- SrCu2N2 (P2/m), (110) surface, 10.0 Å film: DFT (r2SCAN) DOS within ~0.2 eV of E_F 0.624 states/eV per atom
- TiMoS4 (Pm): PBE+D3(BJ) DOS within ~0.2 eV of E_F 0.578 states/eV per atom